DFT results

According to rVV10, In substituting for Ta in TaS2 (space group R-3m) (1 in 8) has a D(E) averaged from about 0.4 eV below to about 0.4 eV above EF of 0.443 states/eV per atom.